When hexagonal ordered W0.5Mo0.5S2 in P-6m2 (-1% isotropic strain within the (0001) plane) is calculated with PET-OMat-S+D3(BJ) (machine-learned potential), the strain energy is 3.014 meV per atom and the half-trace of the in-plane stress tensor (compression negative) is -2.811 GPa. When orthorhombic disodium oxide (Na2O) in Pnma (ε_[100] = +3%, uniaxial) is calculated with r2SCAN, the strain energy is 3.139 meV per atom and the uniaxial stress σ (positive in tension) is 2.573 GPa. When rhombohedral intermetallic RuIr in R-3m (applied [0001]–[1-100] shear of +3.6%) is calculated with CHGNet 0.3.0 (machine-learned potential), the strain energy is 3.496 meV per atom and the shear component of the stress tensor is 2.122 GPa. When orthorhombic intermetallic Pd3Cu in Cmmm (-1.6% isotropic strain within the (001) plane) is calculated with PET-OMAD-S (machine-learned potential), the strain energy is 6.054 meV per atom and the half-trace of the in-plane stress tensor (compression negative) is -4.421 GPa. When tetragonal Al3As2Sb in I-4m2 (+2% (001) biaxial strain, out-of-plane dimension fixed) is calculated with PET-OMAD-S (machine-learned potential), the strain energy is 7.972 meV per atom and the half-trace of the in-plane stress tensor (compression negative) is 2.462 GPa. We ran rVV10 on TiS2 in P63/mmc (-1.5% uniaxial strain along [0001], other dimensions held) and found that its strain energy is 0.789 meV per atom and its uniaxial stress σ (positive in tension) is -0.778 GPa. When Fe3CoNi8 in Pmmm (-1.5% biaxial strain in the (100) plane) is calculated with EAM (force field), the strain energy is 2.562 meV per atom and the half-trace of the in-plane stress tensor (compression negative) is -2.595 GPa. We ran PBEsol on rhombohedral tin lead selenide SnPbSe2 in R-3m (-2.4% isotropic strain within the (10-10) plane) and found that its strain energy is 8.966 meV per atom and its half-trace of the in-plane stress tensor (compression negative) is -2.203 GPa. We ran MACE-MPA-0 (machine-learned potential) on tetragonal intermetallic Ti3MoRuCo in P4mm (+0.5% isotropic strain within the (001) plane) and found that its strain energy is 0.783 meV per atom and its half-trace of the in-plane stress tensor (compression negative) is 1.716 GPa. We ran SevenNet-l3i5 (machine-learned potential) on monoclinic zirconium titanium nitride ZrTi6N7 in C2/m (-0.75% isotropic strain within the (001) plane) and found that its strain energy is 1.854 meV per atom and its half-trace of the in-plane stress tensor (compression negative) is -3.962 GPa. We ran PET-OMAD-S (machine-learned potential) on cubic ordered Sn0.75Si0.25C in P-43m (+1.5% isotropic strain within the (001) plane) and found that its strain energy is 4.629 meV per atom and its half-trace of the in-plane stress tensor (compression negative) is 3.393 GPa. We ran PET-OMat-S (machine-learned potential) on orthorhombic niobium titanium oxide NbTi3O8 in Immm (-1.5% (001) biaxial strain, out-of-plane dimension fixed) and found that its strain energy is 9.194 meV per atom and its half-trace of the in-plane stress tensor (compression negative) is -9.270 GPa. When beta-bismuth(I) iodide (+4.5% isotropic strain within the (001) plane) is calculated with PET-MAD-S 1.6+D3(BJ) (machine-learned potential), the strain energy is 13.95 meV per atom and the half-trace of the in-plane stress tensor (compression negative) is 1.086 GPa. We ran BKS (force field) on orthorhombic tridymite (silicon dioxide) in C2221 (+1% isotropic strain within the (100) plane) and found that its strain energy is 0.808 meV per atom and its half-trace of the in-plane stress tensor (compression negative) is 0.845 GPa. When tetragonal intermetallic AlCu in P4/mmm (-2.25% strain along the [110] axis, no transverse cell relaxation) is calculated with EAM (force field) (remark: doubtful: it relaxed to a cell whose proportions differ from the given one's by over 8%), the strain energy is 5.099 meV per atom and the uniaxial stress σ (positive in tension) is -5.718 GPa. When TaNbC in P-3m1 (+1.5% biaxial strain in the (11-20) plane, other dimensions held) is calculated with optB86b-vdW, the strain energy is 11.05 meV per atom and the half-trace of the in-plane stress tensor (compression negative) is 8.241 GPa.